Calculated properties

Formula, Symmetry, Method, Calculated density [g/cm^3], Energy above the convex hull of competing phases [meV per atom]
tetragonal TiCrSbO₆, P4₂nm, r2SCAN+U, 5.47, 2